Simulation summary

AlBSF4 (P21) by r2SCAN+rVV10 → magnetic moment 0.00 Bohr magnetons per atom
Cd3IrO6 (R-3, #148) by HSE → atomic volume 13.4 Å³ per atom
Cs6CdBr6Cl2 (Fm-3m) by HSE → theoretical energy band gap 4.56 eV
SrCeBiAuO6 (P2/m) by r²SCAN → atomic volume 14.8 Å³ per atom